Ge dangling bond bonded to two Si atoms and one Ge atom near the interface between SiO2 and fully relaxed Si0.75Ge0.25(001), 1.4 Å into the Si0.75Ge0.25 from interface 1, total charge 0, reaction: Ge• + H2 → Ge-H + H by r²SCAN (remark: one path at one site in one model; the released atom ends up bonded, not free; the reactants have a lower arrangement; only H's modes are counted; the same calculation in HSE06 missed its lab check) → zero-point correction to the forward barrier (with hydrogen) -0.157 eV, zero-point correction to the forward barrier (with deuterium) -0.111 eV, zero-point correction to the reverse barrier (with hydrogen) -0.183 eV, zero-point correction to the reverse barrier (with deuterium) -0.129 eV, zero-point correction to the reaction energy (with hydrogen) 0.026 eV, zero-point correction to the reaction energy (with deuterium) 0.018 eV